At the r2SCAN+rVV10 level, Y2ScGaAlN5 (space group Cm) (remark: doubtful: it includes the strain energy of another functional's geometry) shows an alloy formation enthalpy from the Cm parent compounds Y3GaAlN5 and Sc3GaAlN5 of 23.87 meV/atom.